Within r²SCAN+rVV10, ordered Cd0.75Zn0.25Te (I-42m, no. 121) is found to have a calculated least direct gap of 1.30 eV and a calculated band gap with spin-orbit coupling of 1.03 eV.
Within r²SCAN+rVV10, HfZr2Se6 (P-31m, no. 162) is found to have a calculated least direct gap of 1.43 eV and a calculated band gap with spin-orbit coupling of 0.51 eV.